DFT results

| Compound | Space group | Method | Result |
|---|---|---|---|
| La4YSb5 | I4/m | r²SCAN+rVV10 | minimum Y–Sb interatomic distance 3.16 Å; minimum La–Sb interatomic distance 3.22 Å |
| LiNi<sub>2</sub>Si | Fm-3m | r2SCAN | minimum Li–Ni interatomic distance 2.38 Å; minimum Ni–Si interatomic distance 2.38 Å |
| La<sub>2</sub>Pt<sub>4</sub>GeSb<sub>3</sub> | P-4m2 | r2SCAN | minimum Pt–Ge interatomic distance 2.61 Å; minimum Pt–Sb interatomic distance 2.61 Å; minimum La–Pt interatomic distance 3.46 Å |
| La<sub>3</sub>AgSi<sub>2</sub> | Pnma | r2SCAN | minimum Ag–Si interatomic distance 2.65 Å; minimum La–Ag interatomic distance 3.14 Å; minimum La–Si interatomic distance 3.18 Å |
| Zr<sub>6</sub>AsSe<sub>2</sub> | Pnnm | r2SCAN | minimum Zr–As interatomic distance 2.73 Å; minimum Zr–Se interatomic distance 2.73 Å |
| Ba<sub>2</sub>GaBi<sub>4</sub> | I4/mmm | r²SCAN+rVV10 | minimum Ba–Ga interatomic distance 3.39 Å; distance between nearest bismuth atoms 3.39 Å |
| CsAuBrCl2 | I4/mmm | r²SCAN+rVV10 | minimum Au–Cl interatomic distance 2.34 Å; minimum Au–Br interatomic distance 2.44 Å; minimum Cs–Br interatomic distance 3.72 Å |
| K<sub>3</sub>VBr<sub>6</sub> | R-3c | r²SCAN+U+rVV10 | minimum V–Br interatomic distance 2.57 Å; minimum K–Br interatomic distance 3.25 Å |
| Na2In2SnSe6 | C2/m | r²SCAN+rVV10 | minimum Sn–Se interatomic distance 2.68 Å; minimum In–Se interatomic distance 2.74 Å; minimum Na–Se interatomic distance 2.97 Å |
| Rb<sub>2</sub>OsCl<sub>5</sub>F | I4mm | r²SCAN+rVV10 | minimum Os–F interatomic distance 1.92 Å; minimum Os–Cl interatomic distance 2.29 Å; minimum Rb–Cl interatomic distance 3.41 Å |
| Ga<sub>2</sub>Al<sub>3</sub>O<sub>8</sub> | C2/m | r2SCAN | minimum Ga–O interatomic distance 1.84 Å; minimum Al–O interatomic distance 1.87 Å |
| Ca<sub>3</sub>MnI<sub>8</sub> | R-3m | r²SCAN+U+rVV10 | minimum Mn–I interatomic distance 2.96 Å; minimum Ca–I interatomic distance 3.10 Å |
| Rb<sub>2</sub>Pb<sub>2</sub>BiSb | P3m1 | r²SCAN+rVV10 | minimum Pb–Sb interatomic distance 3.02 Å; minimum Pb–Bi interatomic distance 3.06 Å; minimum Rb–Sb interatomic distance 3.60 Å; minimum Rb–Bi interatomic distance 3.64 Å |
| PdCu<sub>4</sub>Sb | F-43m | r2SCAN | distance between nearest copper atoms 2.43 Å; minimum Cu–Sb interatomic distance 2.87 Å; minimum Pd–Cu interatomic distance 2.87 Å |
| Y<sub>4</sub>Pd<sub>2</sub>O | P2<sub>1</sub>/m | r2SCAN | minimum Y–O interatomic distance 2.20 Å; minimum Y–Pd interatomic distance 2.84 Å |
| NdTl<sub>3</sub> | Pm-3m | r2SCAN | minimum Nd–Tl interatomic distance 3.39 Å |
| ScMgPt<sub>2</sub> | Cmmm | r2SCAN | minimum Mg–Pt interatomic distance 2.79 Å; minimum Sc–Pt interatomic distance 2.79 Å |
| Sc2GaAl2 | Amm2 | r2SCAN | minimum Ga–Al interatomic distance 2.55 Å; minimum Sc–Ga interatomic distance 2.89 Å; minimum Sc–Al interatomic distance 2.90 Å |
| HfMn<sub>6</sub>Ge<sub>6</sub> | P6/mmm | r2SCAN | minimum Mn–Ge interatomic distance 2.50 Å; distance between nearest germanium atoms 2.62 Å; minimum Hf–Ge interatomic distance 2.75 Å |
| Ca2ZnRuO6 | C2/m | r2SCAN | minimum Ru–O interatomic distance 1.91 Å; minimum Zn–O interatomic distance 2.04 Å; minimum Ca–O interatomic distance 2.30 Å |
| In<sub>3</sub>CrZr<sub>3</sub>S<sub>8</sub> | P2<sub>1</sub>/m | r2SCAN | minimum Cr–S interatomic distance 2.46 Å; minimum Zr–S interatomic distance 2.56 Å; minimum In–S interatomic distance 2.99 Å |
| Ta<sub>2</sub>InB | P6<sub>3</sub>/mmc | r2SCAN | minimum Ta–B interatomic distance 2.23 Å; minimum Ta–In interatomic distance 3.03 Å |
| Hf<sub>8</sub>Ni<sub>3</sub>Ag | P4/mmm | r2SCAN | minimum Hf–Ni interatomic distance 2.75 Å; minimum Hf–Ag interatomic distance 3.00 Å |
| Ba<sub>3</sub>Zn<sub>9</sub>In<sub>2</sub> | Immm | r2SCAN | distance between nearest zinc atoms 2.64 Å; minimum Zn–In interatomic distance 2.85 Å; minimum Ba–Zn interatomic distance 3.29 Å |